First-principles data

1. Mn$_3$CrP$_4$ (Pm): r²SCAN hydrostatic bulk modulus 20.9 GPa